Computed values

At the HSE06@PBE level, Zn2SnMgO4 [#111] (remark: doubtful: the step to a band edge, which was taken from another method's bands, may not hold here) shows a calculated band gap E_g of 1.48 eV.
At the HSE06@PBE level, Ge5SiN8 [#216] (under biaxial strain of +1% in the (111) plane) shows a calculated direct band gap of 2.885 eV.
According to GGA-PBEsol, Cu2Se [#166] has a calculated density of 5.718 g/cm^3, a mean distance to the closest neighbouring atom of 2.308 angstrom, a cell length a of 7.156 angstrom, a lattice parameter c of 8.097 angstrom and an average nearest-neighbor distance at the 4-coordinate Se site of 2.313 angstrom. As measured, Cu2Se (R-3m) has a = 4.123, c = 20.449 Å (α, hexagonal axes, structure disputed). As measured, Cu2Se (monoclinic) has a density of 6.84 g/cm³.
According to DFT-LDA, SnCdN2 [#160] has a calculated density of 7.017 g/cm^3, a mean distance to the closest neighbouring atom of 2.072 angstrom, a cell length a of 3.493 angstrom, a lattice parameter c of 17.41 angstrom and an average nearest-neighbor distance at the 4-coordinate Cd site of 2.197 angstrom.
At the GGA-PBE level, PtS [#84] shows a calculated density of 10.81 g/cm^3, a mean distance to the closest neighbouring atom of 2.336 angstrom, a cell length a of 6.481 angstrom, a lattice parameter c of 6.647 angstrom and an average nearest-neighbor distance at the 4-coordinate Pt site of 2.351 angstrom. Experiment gives PtS (cooperite, P42/mmc) a density of 10.254 g/cm³ (298 K, X-ray diffraction).
According to PET-OMAD-S (machine-learned potential), SnZrPb2O6 [#25] (under biaxial strain of -1% in the (001) plane) has a strain energy of 2.076 meV/atom and an average in-plane stress (σ_xx + σ_yy)/2 (tensile > 0) of -2.352 GPa.
According to DFT-LDA, WBC [#187] has a formation enthalpy of 0.58 eV atom⁻¹.
According to HSE06@PBE, MoSeTe [#164] has a calculated direct band gap of 1.721 eV.
At the GFN1-xTB (tight binding) level, AlGa3As4 [#25] shows a wavenumber of the lowest-lying optical phonon at the Brillouin zone centre (negative if imaginary) of 56.68 cm^-1.
At the GGA-PBE level, β-Ge3N4 [P63/m] (+1.5% uniaxial strain along [0001]) shows an orientationally averaged effective hole mass (harmonic average) of 1.761 m₀, a strain energy of 2.917 meV/atom and a longitudinal stress in uniaxial tension (+) or compression (−) of 4.877 GPa.
At the PET-OMAD-S (machine-learned potential) level, WTa [#65] shows a ΔE (vs. P2/m phase) of -12.59 meV/atom.
According to GGA-PBEsol, AlGa3O6 [#8] (remark: doubtful) has an orientationally averaged effective hole mass (harmonic average) of 3.193 m₀.
According to optB88-vdW, B2 FeRh [Pm-3m] has a D(E) averaged from about 0.2 eV below to about 0.2 eV above E_F of 1.112 states/eV per atom, a mean carrier speed at the Fermi energy of 2.953 10⁵ m/s, a spin polarization near the Fermi level of -78.56 %, a highest spin moment of any atom of 3.104 μ_B, a Drude ħω_p (rms average over x, y and z) of 5.919 eV and a (ρλ)_avg over directions of 6.664 10⁻¹⁶ Ω m². When it is measured, the ordered moment is 3.3 μB (CsCl type, for Fe, antiferromagnetic state, low temperature, near-equiatomic).
At the PW91 level, a freestanding sheet of TiSeTe (cell parameters taken from HfSeTe) (remark: doubtful) shows a D(E) averaged from about 0.2 eV below to about 0.2 eV above E_F of 0.250 states/eV per atom.
At the vdW-DF-C09 level, Ti2Ta5C6Si [#160] (cell parameters taken from Ta5V2C6Si) shows a D(E) averaged from about 0.4 eV below to about 0.4 eV above E_F of 0.393 states/eV per atom.
At the GGA-PBE level, Rb2KCs3Cl3Br3 [#35] (under biaxial strain of +1.2% in the (010) plane) shows a cell length a of 5.973 angstrom, a unit-cell edge length b of 17.52 angstrom, a lattice parameter c of 8.482 angstrom, a calculated density of 3.571 g/cm^3, a mean distance to the closest neighbouring atom of 3.545 angstrom and a shortest Rb nearest-neighbour distance of 3.498 angstrom.